DFT results

| Crystal | Space group | Functional | Net magnetic moment [μB/atom] |
|---|---|---|---|
| NaSnSbTe3 | No. 156 | r²SCAN+rVV10 | 0.00 |
| BiWAsO6 | No. 7 | r²SCAN | 0.00 |